Calculated properties

* amorphous InGaZnO4 with a low mass density of 4.75 g cm⁻³, In atom (bonded to 5 O; 2.83 Å from the defect) at interstitial H (charge +1; as a hydroxyl; nearest metals Ga at 2.5 Å, In at 2.8 Å, In at 2.9 Å, In at 3.0 Å and In at 3.0 Å): HSE06 on r²SCAN geometries (remark: such values missed their lab check, which had only other elements; a learned potential made the glass; includes a lasting rearrangement of the glass) ¹¹⁵In quadrupolar coupling constant C_Q 467 MHz